Computed values

1. aqueous cleavage of the Si-O bond of Si(OH)2-O in the ring Si(OH)2O(Si(OH)2O)2 (a cluster model of strained SiO2) by water, associative pathway in pure water, 3 extra explicit H2O: ωB97M-V/SMD//B3LYP-D4 (remark: this method missed its lab check) gas-phase electronic contribution to the activation free energy at 25 °C 73.0 kJ mol⁻¹, continuum solvation contribution to ΔG‡ at 25 °C 16.4 kJ mol⁻¹, vibrational zero-point term in the activation Gibbs energy at T = 25 °C -6.9 kJ mol⁻¹, thermal correction to ΔH‡ at 25 °C (ZPE not included) -3.9 kJ mol⁻¹, entropic contribution (−TΔS‡) to the Gibbs free energy of activation at 25 °C 7.7 kJ mol⁻¹
2. reaction MoH2* + H* → MoH* + H2* on the Mo(321) surface: optB88-vdW//rev-vdW-DF2 (remark: the same calculation in rev-vdW-DF2 missed its lab check; only an estimate, as no saddle converged) activation energy Ea (reference: reactants adsorbed separately) 1.20 eV
3. one Sc atom on free-standing pristine monolayer 1T-PtSe2, where it lands: r²SCAN+rVV10 (remark: this method missed its lab check) perpendicular distance from the mid-plane of the sheet 1.43 angstrom
4. bare Cu(111), reaction [CH2S]H* + RuO4 → [CH2S]ORuO2(OH)* at a full inhibitor layer of methanethiol (bound by MeSH → CH3S* + ½ H2; 6.1 per nm²), 1.48 nm² cell, gas at 10 Pa: transition-state theory on optB88-vdW//r²SCAN+rVV10 (remark: not checked against measurements; the adsorbed precursor is ionized, so this holds only at about one per cell; with estimated vibrations) log10 of the net turnover frequency in s⁻¹ at 150 °C, neglecting competing reactions -2.1, log10 of the net turnover frequency in s⁻¹ at 250 °C, neglecting competing reactions -1.6, log10 of the net turnover frequency in s⁻¹ at 350 °C, neglecting competing reactions -2.2
5. orthorhombic PbZrO3, Ba on the Zr site (Ba_Zr): r2SCAN (remark: this charge state isn't settled) distance between Ba and its nearest neighbor O in the -2 charge state 2.42 angstrom, Ba dopant offset from the lattice site at q = -2 0.39 angstrom
6. monoclinic ZrO2 in P21/c, Al on Zr's site next to interstitial F, charge -2, on the O site with 3 Zr at 2.05 to 2.16 Å, atom: Al with 5 O at 1.83 to 2.14 Å, part of the defect: r2SCAN ground-state partial charge on aluminum from Bader analysis 2.50 e
7. clean W(110), C atom (bonded to H, O and 2 C) of intact adsorbed iPrOH, adsorbate coverage of 0.88 per nm²: r²SCAN ΔSCF on r²SCAN+rVV10 geometries (remark: its lab check passed, but had no case like this) C 1s BE (vs. EF, one-point calibration to experiment) 286.83 eV
8. amorphous InGaZnO4 with 6.9 OH per nm², reaction [C4H9S]* + MoO2Cl2 → Cl* + [C4H9S]MoO2Cl at a full inhibitor layer of butanethiol (bound by BuSH + OH* → C4H9S* + H2O; 5.2 per nm²), 1.16 nm² cell: rev-vdW-DF2//r²SCAN+rVV10 (remark: not checked against measurements; one patch of a glass that a learned potential made; the slab has a lower form) adsorbed-product state energy with respect to the isolated reactants -0.43 eV, net reaction energy with reactants and products at infinite separation 0.22 eV